- Ir2NbGa in P4/mmm: r2SCAN elastic stiffness C11 456 GPa, elastic stiffness C12 146 GPa, elastic stiffness C13 196 GPa, elastic stiffness C33 407 GPa, elastic stiffness C44 141 GPa, elastic stiffness C66 99.0 GPa
- C4H6S4 in P21/c, #14: r2SCAN+rVV10 elastic stiffness C44 6.9 GPa, elastic stiffness C55 4.7 GPa, elastic stiffness C66 6.3 GPa, elastic stiffness C15 0.4 GPa, elastic stiffness C25 -2.3 GPa, elastic stiffness C35 4.5 GPa
- Y3IrO6 in R-3: r2SCAN elastic stiffness C15 3.2 GPa
- ordered Ta0.25Nb0.75Cr2 in P3m1, #156: r2SCAN elastic stiffness C11 358 GPa, elastic stiffness C12 192 GPa, elastic stiffness C13 186 GPa, elastic stiffness C33 376 GPa, elastic stiffness C44 59.3 GPa, elastic stiffness C14 -0.2 GPa
- La4PdSi3 in Pmm2, #25: r2SCAN elastic stiffness C11 101 GPa, elastic stiffness C12 49.6 GPa, elastic stiffness C13 46.4 GPa, elastic stiffness C22 113 GPa, elastic stiffness C23 47.0 GPa, elastic stiffness C33 83.5 GPa
- Er4Pt9Al24 in P-1, #2: r2SCAN elastic stiffness C45 -0.6 GPa, elastic stiffness C46 1.5 GPa, elastic stiffness C56 -1.3 GPa
- Ca8AuIn2 in C2/m, #12: r2SCAN elastic stiffness C46 4.2 GPa
- TiWB in Cmcm, #63: r2SCAN elastic stiffness C44 112 GPa, elastic stiffness C55 148 GPa, elastic stiffness C66 120 GPa
- HfMoAs in P-62m, #189: r2SCAN elastic stiffness C11 332 GPa, elastic stiffness C12 147 GPa, elastic stiffness C13 124 GPa, elastic stiffness C33 316 GPa, elastic stiffness C44 125 GPa
- YMg11In in C2/m: r2SCAN elastic stiffness C11 86.7 GPa, elastic stiffness C12 19.5 GPa, elastic stiffness C13 22.4 GPa, elastic stiffness C22 82.5 GPa, elastic stiffness C23 27.8 GPa, elastic stiffness C33 79.2 GPa
- PtS2 in R-3m, #166: r2SCAN+rVV10 elastic stiffness C11 190 GPa, elastic stiffness C12 63.7 GPa, elastic stiffness C13 22.5 GPa, elastic stiffness C33 28.5 GPa, elastic stiffness C44 12.7 GPa, elastic stiffness C14 2.3 GPa
- ZrFe6P4 in P-6m2, #187: r2SCAN elastic stiffness C11 300 GPa, elastic stiffness C12 67.2 GPa, elastic stiffness C13 80.8 GPa, elastic stiffness C33 312 GPa, elastic stiffness C44 112 GPa
- Sr6YFe(BO3)6 in R-3, #148: r2SCAN+U elastic stiffness C11 139 GPa, elastic stiffness C12 48.6 GPa, elastic stiffness C13 57.1 GPa, elastic stiffness C33 199 GPa, elastic stiffness C44 47.7 GPa, elastic stiffness C14 -1.8 GPa
- Mg3Cr4(PO4)6 in P-1, #2: r2SCAN+U elastic stiffness C24 13.0 GPa, elastic stiffness C25 -7.8 GPa, elastic stiffness C26 -4.9 GPa, elastic stiffness C34 -2.1 GPa, elastic stiffness C35 -7.0 GPa, elastic stiffness C36 -3.5 GPa
- Rh6Zn5Al in Cmmm, #65: r2SCAN elastic stiffness C11 337 GPa, elastic stiffness C12 106 GPa, elastic stiffness C13 156 GPa, elastic stiffness C22 336 GPa, elastic stiffness C23 156 GPa, elastic stiffness C33 285 GPa
- Y2Rh12P7 in P-3, #147: r2SCAN elastic stiffness C11 336 GPa, elastic stiffness C12 181 GPa, elastic stiffness C13 159 GPa, elastic stiffness C33 265 GPa, elastic stiffness C44 94.2 GPa, elastic stiffness C14 -6.0 GPa
- Ho3CuGeS7 in P63, #173: r2SCAN elastic stiffness C11 134 GPa, elastic stiffness C12 43.1 GPa, elastic stiffness C13 55.8 GPa, elastic stiffness C33 65.9 GPa, elastic stiffness C44 41.1 GPa
- Li3SbO3 in I-43m, #217: r2SCAN elastic stiffness C11 117 GPa, elastic stiffness C12 29.7 GPa, elastic stiffness C44 55.9 GPa
- LiCaP3O9 in P-1, #2: r2SCAN elastic stiffness C45 6.8 GPa, elastic stiffness C46 3.5 GPa, elastic stiffness C56 7.7 GPa
- Cu5Ge2S7 in C2, #5: r2SCAN elastic stiffness C11 134 GPa, elastic stiffness C12 69.3 GPa, elastic stiffness C13 52.7 GPa, elastic stiffness C22 114 GPa, elastic stiffness C23 72.1 GPa, elastic stiffness C33 127 GPa
- Sr2BiAs2 in P4/mbm, #127: r2SCAN+rVV10 elastic stiffness C11 76.1 GPa, elastic stiffness C12 45.9 GPa, elastic stiffness C13 27.7 GPa, elastic stiffness C33 84.9 GPa, elastic stiffness C44 23.4 GPa, elastic stiffness C66 35.2 GPa
- Ba3Ge6O9N4 in P3, #143: r2SCAN elastic stiffness C15 -13.7 GPa
- Mg2Pd8Sb in C2/m: r2SCAN elastic stiffness C44 61.5 GPa, elastic stiffness C55 24.2 GPa, elastic stiffness C66 54.2 GPa, elastic stiffness C15 -23.0 GPa, elastic stiffness C25 -6.7 GPa, elastic stiffness C35 17.7 GPa
- CdGa4Sb4S in R3m, #160: r2SCAN+rVV10 elastic stiffness C11 105 GPa, elastic stiffness C12 34.5 GPa, elastic stiffness C13 29.1 GPa, elastic stiffness C33 112 GPa, elastic stiffness C44 25.8 GPa, elastic stiffness C14 -8.8 GPa
- Sr3WN4 in Pmn21, #31: r2SCAN elastic stiffness C11 113 GPa, elastic stiffness C12 83.1 GPa, elastic stiffness C13 64.1 GPa, elastic stiffness C22 118 GPa, elastic stiffness C23 62.7 GPa, elastic stiffness C33 78.6 GPa
- IrZnB in P21/m, #11: r2SCAN elastic stiffness C46 1.8 GPa
- MgSc2HfS6 in R3: r2SCAN elastic stiffness C11 132 GPa, elastic stiffness C12 63.3 GPa, elastic stiffness C13 57.9 GPa, elastic stiffness C33 134 GPa, elastic stiffness C44 41.2 GPa, elastic stiffness C14 -1.9 GPa
- C14H12ClNO in Pc, #7: r2SCAN+rVV10 elastic stiffness C46 0.1 GPa
- Y6TeSe5 in C2/m, #12: r2SCAN+rVV10 elastic stiffness C46 34.5 GPa
- Bi3O5 in C2/m, #12: r2SCAN elastic stiffness C44 33.7 GPa, elastic stiffness C55 53.3 GPa, elastic stiffness C66 15.4 GPa, elastic stiffness C15 -14.9 GPa, elastic stiffness C25 -18.3 GPa, elastic stiffness C35 -38.1 GPa
- YZrAl4 in F-43m, #216: r2SCAN elastic stiffness C11 229 GPa, elastic stiffness C12 38.5 GPa, elastic stiffness C44 80.5 GPa
- PbHfO3 in Pbam, #55: r2SCAN elastic stiffness C11 201 GPa, elastic stiffness C12 87.4 GPa, elastic stiffness C13 64.2 GPa, elastic stiffness C22 276 GPa, elastic stiffness C23 95.2 GPa, elastic stiffness C33 261 GPa